First-principles data

ωB97X-D3(BJ) gives the transition state for the gas-phase protolysis reaction MoBr4 + HCl → MoBr3Cl + HBr (along the triplet reaction path) a Mo-Br distance (breaking bond) of 2.52 Å, a Mo-Br Mayer bond order (breaking bond) of 0.89, a H-Cl distance (breaking bond) of 1.32 Å, a H-Cl Mayer bond order (breaking bond) of 0.85, a Mo-Cl distance (forming bond) of 2.52 Å and a Mo-Cl Mayer bond order (forming bond) of 0.53.
ωB97X-D3(BJ) predicts that the gas-phase protolysis Mo(CH2CHCH2)Cp(CO)2 + HBr → MoCpBr(CO)2 + CH3CHCH2 has a Mo-Br distance (new bond in the first product) of 2.45 Å, a Mo-Br Mayer bond order (new bond in the first product) of 1.01, a Hirshfeld charge on the Mo in the first product of 0.38 e, a H-C distance (new bond in the second product) of 1.10 Å and a H-C Mayer bond order (new bond in the second product) of 0.96.